Computed values

crystal	symmetry	method	formation energy from the elements [eV per atom]
Ag4InSn3Sb4	Pm	GGA-PBEsol	0.04